crystal & symmetry & system & method & remark & result \\
\hline
amorphous indium zinc oxide with an atomic In:Zn ratio of 1:2 & - & O atom (bonded to 2 In and 1 Zn; 2.97 Å from the defect) at an O vacancy (charge +2; the missing O was bonded to 1 In and 3 Zn; nearest metals Zn at 2.5 Å, In at 2.8 Å, Zn at 2.9 Å, Zn at 3.0 Å and Zn at 3.1 Å) & r²SCAN & not checked against measurements; a learned potential made the glass; without the cell's charged background, about 0.2 eV higher per unit of positive charge; with the core hole its sign may differ & initial-state contribution to the O 1s binding energy shift from the average over O atoms in the defect-free film 0.25 eV; O 1s BE shift (initial state only, same atom, defective minus pristine) 0.33 eV \\
Ge (germanium) & Fd$\bar{3}$m & ordered alloy with S substituting for 1 of 16 Ge atoms, charge-neutral Ge$_{15}$S cell with F$\bar{4}$3m symmetry, sheared on the (111) plane in the [11$\bar{2}$] direction, remaining stresses relaxed to zero & r²SCAN & - & strain energy at 21% shear strain 66.7 meV per atom; strain energy at 24.5% shear strain 86.7 meV per atom; strain energy at 26.2% shear strain 97.2 meV per atom; strain energy at 28% shear strain 107.8 meV per atom; strain energy at 29.8% shear strain 118.4 meV per atom; strain energy at 31.5% shear strain 128.6 meV per atom \\